compound & theory & result \\
\hline
O2 on Ru(0001), with oxygen at 3/4 ML & r2SCAN (VASP) & barrier to O$_2$ dissociation 0.39 eV; E$_{ads}$(O$_2$, dissociative) -3.27 eV; work function Φ before O$_2$ reaches the surface 6.41 eV \\
O$_2$/Rh(111) with 3/8 ML coadsorbed oxygen (distant from the pair) & HSE06 (VASP, layers: 4) & barrier to O$_2$ dissociation 0.00 eV; E$_{ads}$(O$_2$, dissociative) -2.27 eV; work function Φ before O$_2$ reaches the surface 6.35 eV \\
O$_2$ on monolayer rhodium supported on iridium (111) with 1/2 monolayer of adsorbed oxygen & the mean of r2SCAN and BEEF-vdW & barrier to O$_2$ dissociation 0.34 eV; E$_{ads}$(O$_2$, dissociative) -1.83 eV; work function Φ before O$_2$ reaches the surface 6.39 eV \\
O2 on Mo(110), with oxygen at 3/8 ML, beside the pair & the mean of r2SCAN and BEEF-vdW & barrier to O$_2$ dissociation 0.00 eV; E$_{ads}$(O$_2$, dissociative) -7.21 eV; work function Φ before O$_2$ reaches the surface 5.01 eV \\
O$_2$ on pristine Ir(111) & BEEF-vdW (VASP, free layers: 2, k points: 12, layers: 4) & barrier to O$_2$ dissociation 0.00 eV; E$_{ads}$(O$_2$, dissociative) -2.90 eV; work function Φ before O$_2$ reaches the surface 5.71 eV \\
O$_2$/Pd(111) with 3/8 ML coadsorbed oxygen (distant from the pair) & r2SCAN (our DFT code, free layers: 2, k points: 12, layers: 4) & barrier to O$_2$ dissociation 0.60 eV; E$_{ads}$(O$_2$, dissociative) -0.56 eV; work function Φ before O$_2$ reaches the surface 6.07 eV \\
O$_2$ on monolayer ruthenium supported on platinum (111) with 1/2 monolayer of adsorbed oxygen & r2SCAN (VASP) & barrier to O$_2$ dissociation 0.00 eV; E$_{ads}$(O$_2$, dissociative) -4.48 eV; work function Φ before O$_2$ reaches the surface 5.84 eV \\
O$_2$ on Re(0001) precovered with 1/4 ML O & r2SCAN (VASP, free layers: 2, k points: 12, layers: 4) & barrier to O$_2$ dissociation 0.00 eV; E$_{ads}$(O$_2$, dissociative) -6.82 eV \\
O$_2$ on O-precovered Al(111) (θ$_O$ = 3/8 ML, O adjacent to the pair) & the mean of r2SCAN and BEEF-vdW & barrier to O$_2$ dissociation 0.00 eV; E$_{ads}$(O$_2$, dissociative) -10.13 eV; work function Φ before O$_2$ reaches the surface 4.12 eV \\